| Compound | Symmetry | Case | Theory | Result |
|---|---|---|---|---|
| AlWS4 | Cmmm | - | BEEF-vdW | density of states within about 0.2 eV of the Fermi level 0.633 states/eV per atom |
| AlCr2TiC2 | P6_3/mmc | under uniaxial strain of -2% in the [0001] direction | HISS | net magnetic moment 0.77 μB/atom |